DFT results

## the sublimation Ga2(C2H7N2)2H4(s) → Ga2(C2H7N2)2H4(g) (C2H7N2 has SMILES CN(C)[NH-]), molecular crystal, space group Cc, 2 formula units per primitive cell
r2SCAN-D4//rev-vdW-DF2 results
remark: the same calculation in rev-vdW-DF2 missed its lab check on differences between like compounds
magnitude of the static lattice energy (vibrations neglected): 98.0 kJ mol⁻¹
enthalpy change on sublimation at 298 K: 92.5 kJ mol⁻¹
D4 contribution to ΔE$_{sub}$ (static): 53.8 kJ mol⁻¹

## the sublimation Zr2(acac)2(OiPr)6(s) → Zr2(acac)2(OiPr)6(g), molecular crystal, space group P-1, 1 formula unit per primitive cell
r2SCAN+rVV10//rev-vdW-DF2 results
remark: the same calculation in rev-vdW-DF2 missed its lab check on differences between like compounds; the volume may be wrong, to judge by measurements
magnitude of the static lattice energy (vibrations neglected): 171.9 kJ mol⁻¹
enthalpy change on sublimation at 298 K: 170.2 kJ mol⁻¹

## solid Zr(C5Me5)(CH6B)3 (CH6B has SMILES [BH3-]C), crystal of discrete molecules, P43, 4 f.u. per primitive cell
r2SCAN+rVV10//rev-vdW-DF2 results
remark: the same calculation in rev-vdW-DF2 missed its lab check on differences between like compounds
magnitude of the static lattice energy (vibrations neglected): 113.2 kJ mol⁻¹
sublimation enthalpy at 298 K, estimated as the static lattice energy magnitude minus 2RT: 108.2 kJ mol⁻¹

## solid Zn(C19H27N2)(Me) (C19H27N2 has SMILES c1ccc([N-]C2CCCCC2)c(=NC2CCCCC2)cc1), molecular solid, P$\bar{1}$, 4 f.u. per primitive cell
r2SCAN-D4//rev-vdW-DF2 results
remark: the same calculation in rev-vdW-DF2 missed its lab check on differences between like compounds
magnitude of the static lattice energy (vibrations neglected): 131.0 kJ mol⁻¹
sublimation enthalpy at 298 K, estimated as the static lattice energy magnitude minus 2RT: 126.0 kJ mol⁻¹
D4 contribution to ΔE$_{sub}$ (static): 90.1 kJ mol⁻¹

## Al(NH$_3$)Cl$_3$(cr), molecular crystal, orthorhombic, Pbca, Z = 8
r2SCAN-D4//rev-vdW-DF2 results
remark: the same calculation in rev-vdW-DF2 missed its lab check on differences between like compounds
magnitude of the static lattice energy (vibrations neglected): 107.3 kJ mol⁻¹
enthalpy change on sublimation at 298 K: 102.8 kJ mol⁻¹
D4 contribution to ΔE$_{sub}$ (static): 29.2 kJ mol⁻¹

## solid Sn(iPr-amd)2, molecular crystal, orthorhombic, Pbca, Z = 8
PBE0-D4//rev-vdW-DF2 results
remark: the same calculation in rev-vdW-DF2 missed its lab check on differences between like compounds
magnitude of the static lattice energy (vibrations neglected): 107.6 kJ mol⁻¹
enthalpy change on sublimation at 298 K: 103.6 kJ mol⁻¹
D4 contribution to ΔE$_{sub}$ (static): 125.5 kJ mol⁻¹

## solid Ga(acac)3, molecular crystal, space group P21/c, 4 formula units per primitive cell, hypothetical packing copied from the Al analogue
r2SCAN+rVV10//rev-vdW-DF2 results
remark: the same calculation in rev-vdW-DF2 missed its lab check on differences between like compounds
magnitude of the static lattice energy (vibrations neglected): 150.7 kJ mol⁻¹
enthalpy change on sublimation at 298 K: 145.5 kJ mol⁻¹

## the sublimation 1/3 Al3(C4H9O)3Cl6(s) → AlC4Cl2H9O(g) (C4H9O has SMILES CCCC[O-]), molecular crystal, space group P-1, 4 formula units per primitive cell, an ordered model of a disordered crystal
r2SCAN+rVV10//rev-vdW-DF2 results
remark: the same calculation in rev-vdW-DF2 missed its lab check on differences between like compounds
magnitude of the static lattice energy (vibrations neglected): 230.2 kJ mol⁻¹
sublimation enthalpy at 298 K, estimated as the static lattice energy magnitude minus 2RT: 225.2 kJ mol⁻¹

## solid Ga(C10H18N3)H2 (C10H18N3 has SMILES CN(C)Cc1ccc(CN(C)C)[n-]1), molecular crystal, space group P21/c, 4 formula units per primitive cell, hypothetical packing copied from the Al analogue
r2SCAN-D4//rev-vdW-DF2 results
remark: the same calculation in rev-vdW-DF2 missed its lab check on differences between like compounds
magnitude of the static lattice energy (vibrations neglected): 91.9 kJ mol⁻¹
sublimation enthalpy at 298 K, estimated as the static lattice energy magnitude minus 2RT: 86.9 kJ mol⁻¹
D4 contribution to ΔE$_{sub}$ (static): 57.5 kJ mol⁻¹

## solid Ga(iPr-guan)(NMe2)2, molecular solid, P21/c, 4 f.u. per primitive cell
r2SCAN+rVV10//rev-vdW-DF2 results
remark: the same calculation in rev-vdW-DF2 missed its lab check on differences between like compounds
magnitude of the static lattice energy (vibrations neglected): 122.8 kJ mol⁻¹
sublimation enthalpy at 298 K, estimated as the static lattice energy magnitude minus 2RT: 117.8 kJ mol⁻¹